compound; system; functional; remark; vacancy-mediated migration barrier into an adjacent Ti vacancy [eV]
Be_Ti substitutional defect in amorphous Ti47N33O20; averaged over sites; r2SCAN; "not checked against measurements; a learned potential made the glass; only 2 sites gave a value; sites were chosen for an easy hop of the host's atom"; 0.43